Calculated properties

With optB86b-vdW on r2SCAN geometries, we obtain for indium diffusion via vacancies in titanium(IV) carbide (Fm-3m, No. 225) (on the C sublattice, in a pair with one C vacancy) (remark: the same calculation in r2SCAN missed its lab check) an activation energy of diffusion at a fixed vacancy concentration of 2.98 eV.